Computed values

substrate-free ZrO<sub>2</sub> film with a thickness of 6 cation layers, cut parallel to the (001) plane of the polar Pca21 crystal, polar axis along c, 1×2 supercell (53 Å²) with 2 OH⁻ adsorbed on the positive surface and 2 H⁺ on the negative, 1 Sn substituting for Zr in the positive surface's outermost cation layer by LDA on r2SCAN+rVV10 geometries (remark: not checked against measurements; sensitive to the arrangement of H) -> change on doping in the vacuum-level step (polarization's positive face minus polarization's negative face) 0.01 eV
substrate-free ZrO<sub>2</sub> film with a thickness of 6 cation layers, cut parallel to the (111) plane of the polar Pca21 crystal, polar axis c, with 1 × (OH⁻ added on the positive face and H⁺ added on the negative face), doped with 1 Ge for Zr per 46 Å² cell, dopants in the outermost cation layer at the polarization's positive face by PBEsol on r2SCAN+rVV10 geometries (remark: not checked against measurements; sensitive to the arrangement of H) -> change on doping in the vacuum-level step (polarization's positive face minus polarization's negative face) -0.26 eV
t-Hf<sub>0.5</sub>Zr<sub>0.5</sub>O<sub>2</sub> (101) slab in vacuum (P42/nmc, 6 cation layers), indexed on a 3.6 × 3.6 × 5.2 Å cell, Hf and Zr in alternate planes, with 2 H2O taken up on each face, doped with 1 Sr for Hf and 1 O vacancy per 45 Å² cell, dopants in the middle layers by PBEsol on r2SCAN+rVV10 geometries (remark: not checked against measurements; sensitive to the arrangement of H; its sign can depend on which middle layer the dopants took) -> change on doping in the vacuum-level step (face with the higher vacuum level before doping minus face with the lower vacuum level before doping) -0.06 eV
substrate-free HfO<sub>2</sub> film with a thickness of 6 cation layers, cut parallel to the (001) plane of the polar Pca21 crystal, polar axis: c, cell: 1x2 (52 Å²), adsorbates per cell: 2 each of OH⁻ (positive face) and H⁺ (negative face), dopants per cell: 1 Mg on Hf sites (middle layers), O vacancies per cell: 1 by r2SCAN+rVV10 (remark: not checked against measurements; the doped film is only metastable; includes a lasting rearrangement of the host; includes a rearrangement of a face; sensitive to the arrangement of H; its sign can depend on which middle layer the dopants took) -> change on doping in the vacuum-level step (polarization's positive face minus polarization's negative face) -1.32 eV
substrate-free ZrO<sub>2</sub> film with a thickness of 6 cation layers, cut parallel to the (001) plane of the polar Pca21 crystal, polar axis: c, cell: 1x2 (53 Å²), adsorbates per cell: 2 each of OH⁻ (positive face) and H⁺ (negative face), dopants per cell: 1 Ca on Zr sites (middle layers), O vacancies per cell: 1 by PBEsol on r2SCAN+rVV10 geometries (remark: not checked against measurements; includes a rearrangement of a face; sensitive to the arrangement of H; its sign can depend on which middle layer the dopants took) -> change on doping in the vacuum-level step (polarization's positive face minus polarization's negative face) -1.21 eV
substrate-free Hf<sub>0.5</sub>Zr<sub>0.5</sub>O<sub>2</sub> film with a thickness of 6 cation layers, cut parallel to the (111) plane of the polar Pca21 crystal, polar axis c, Hf and Zr in alternate planes, with 1 × (OH⁻ added on the positive face and H⁺ added on the negative face), doped with 2 N for O and 1 O vacancy per 45 Å² cell, dopants in the outermost cation layer at the polarization's negative face by LDA on r2SCAN+rVV10 geometries (remark: not checked against measurements; includes a lasting rearrangement of the host; sensitive to the arrangement of H) -> change on doping in the vacuum-level step (polarization's positive face minus polarization's negative face) -0.26 eV
a free-standing (101) film of 6 cation layers cut from tetragonal (P42/nmc) Hf0.5Zr0.5O2, indexed on a 3.6 × 3.6 × 5.2 Å cell, Hf and Zr in alternate planes, with 2 H2O taken up on each face, doped with 2 La for Hf and 1 O vacancy per 45 Å² cell, dopants in the middle layers by r2SCAN on r2SCAN+rVV10 geometries (remark: not checked against measurements; the doped film is only metastable; sensitive to the arrangement of H; its sign can depend on which middle layer the dopants took) -> change on doping in the vacuum-level step (face with the higher vacuum level before doping minus face with the lower vacuum level before doping) -0.04 eV
m-Hf<sub>0.5</sub>Zr<sub>0.5</sub>O<sub>2</sub> (-111) slab in vacuum (P21/c, 6 cation layers), Hf and Zr in alternate planes, with 2 H2O taken up on each face, doped with 1 Ge for Hf per 44 Å² cell, dopants in the middle layers by PBEsol on r2SCAN+rVV10 geometries (remark: not checked against measurements; sensitive to the arrangement of H; its sign can depend on which middle layer the dopants took) -> change on doping in the vacuum-level step (face with the higher vacuum level before doping minus face with the lower vacuum level before doping) 0.02 eV
substrate-free ZrO<sub>2</sub> film with a thickness of 6 cation layers, cut parallel to the (001) plane of the polar Pca21 crystal, polarization along c, 1×2 surface cell, positive and negative polar surfaces bearing 2 OH⁻ and 2 H⁺ respectively, Nd-doped (2 on Zr sites, with 1 O vacancy, per 53 Å² cell), dopants in the surface cation layer on the positive side by LDA on r2SCAN+rVV10 geometries (remark: not checked against measurements; includes a lasting rearrangement of the host; sensitive to the arrangement of H) -> change on doping in the vacuum-level step (polarization's positive face minus polarization's negative face) -0.31 eV
a free-standing (001) film of 6 cation layers cut from polar orthorhombic (Pca21) ZrO2, polar axis c, 1×2 cell, with 2 × (OH⁻ added on the positive face and H⁺ added on the negative face), doped with 2 Sc for Zr and 1 O vacancy per 53 Å² cell, dopants in the middle layers by PBEsol on r2SCAN+rVV10 geometries (remark: not checked against measurements; the doped film is only metastable; includes a lasting rearrangement of the host; includes a rearrangement of a face; sensitive to the arrangement of H; its sign can depend on which middle layer the dopants took) -> change on doping in the vacuum-level step (polarization's positive face minus polarization's negative face) -1.29 eV
a free-standing (111) film of 6 cation layers cut from polar orthorhombic (Pca21) ZrO2, polar axis c, 1×2 cell, with 2 × (OH⁻ added on the positive face and H⁺ added on the negative face), doped with 1 Si for Zr per 92 Å² cell, dopants in the middle layers by PBEsol on r2SCAN+rVV10 geometries (remark: not checked against measurements; sensitive to the arrangement of H; its sign can depend on which middle layer the dopants took) -> change on doping in the vacuum-level step (polarization's positive face minus polarization's negative face) -0.36 eV